Calculated properties

the cubic Si(110)/cubic ZnS(110) heterojunction was studied in r2SCAN+rVV10 with dielectric-dependent hybrid r2SCAN band edges (remark: this method missed its lab check), where its conduction offset (film less substrate) equals -0.84 eV.
Within r2SCAN+rVV10, the Ta-terminated tungsten carbide-structured TaN(10−11)–Cu(001) interface is found to have a work of separation of 3.65 J/m², a work of adhesion (at most twice the metal's surface energy) of 3.65 J/m², a contact angle of 36 degrees and a spacing of 2.23 Å.
Within r2SCAN+rVV10 with HSE06 band edges, the CaO(001)–Ta(110) interface is found to have an electron barrier of 1.19 eV.
the YF₃(001)–CuPd(110) interface was studied in r2SCAN+rVV10 with HSE06 band edges, where its electron barrier equals 4.75 eV.
perovskite GdGaO₃(100) covered by cubic SrMg(110) was studied in r2SCAN+rVV10 with HSE06 band edges (remark: this method failed a lab check: a barrier's change between two metals on one substrate; 4f levels left out), where its electron barrier equals 1.30 eV and its hole barrier equals 4.52 eV.
Within r2SCAN+rVV10 with HSE06 band edges, the LiYF₄(112)–Rh(111) interface is found to have an electron barrier of 4.56 eV.
monoclinic Ga₄GeO₈(20-1) deposited on orthorhombic RuAs₂(010) was studied in r2SCAN+rVV10, where its work of separation equals 0.50 J/m², its shortest distance across equals 1.92 Å and its interface dipole equals 0.39 eV.
Within dielectric-dependent PBE0, amorphous Ga₀.₉Zr₀.₁O₁.₅₅ on a GaSb substrate (remark: a learned potential made the glass; this method failed its lab check) is found to have a calculated insulator gap of 4.924 eV.
the tetragonal CuInS₂(110)/cubic SiGe(110) heterojunction was studied in r2SCAN+rVV10 with HSE06 band edges (remark: not checked against measurements), where its valence offset (film less substrate) equals -0.93 eV and its conduction offset (film less substrate) equals -0.75 eV.
cubic FeCo(110) deposited on cubic LuPd(110) was studied in r2SCAN+rVV10, where its work of separation equals 3.26 J/m², its shortest distance across equals 2.51 Å and its contact potential equals 1.61 eV.
I41/amd ZrSiO4(110) on Im-3m Nb(110) was studied in r2SCAN+rVV10 (remark: an idealized interface; this method failed its lab check), where its inverse interface capacitance with frozen ions equals -2.5 m²/F and its added equivalent oxide thickness with frozen ions equals -0.9 Å.
Within r2SCAN with HSE06 band edges, YPd₃ on AlGaN₂(0001) (remark: this method failed its lab check) is found to have an electron barrier of 1.90 eV and a hole barrier of 2.29 eV.
Within r2SCAN with HSE06 band edges, Na on AlGaAs₂(001) (remark: this method failed a lab check: a barrier's change between two contacts on one III–V crystal; this method failed a lab check: a barrier's change between two nitrides or other such compounds on Si or Ge) is found to have an electron barrier of 0.97 eV and a hole barrier of 0.77 eV.
Within DFT-r2SCAN, RuAl on InP(001) is found to have an interface energy of 0.84 J/m².
Within DFT-r2SCAN, Ti₃Rh₅ on ZnO(0001) is found to have an interface energy of -0.67 J/m².
Within r2SCAN with HSE06 band edges, TaRh₃ on Ge(111) (remark: this method failed its lab check) is found to have an electron barrier of 0.59 eV and a hole barrier of 0.06 eV.